Calculated properties

Compound & Space group & Case & Method & Density of states within about 0.4 eV of the Fermi energy [states/eV per atom] \\
\hline
Pt2B & P6_3/mmc & Na_Pt center, substituted fraction x = 1/16 & rev-vdW-DF2 & 0.444 \\
Zr4InGe & P4/mcc & Cd_In center, Cd doping level: 25% & DFT-r2SCAN & 0.840 \\
Y2NiZn7 & P-4m2 & neutral Zn interstitial, 30-atom cell & DFT-PBEsol & 0.544 \\
Mo2Ge3 & C2/m & - & DFT-r2SCAN & 0.521 \\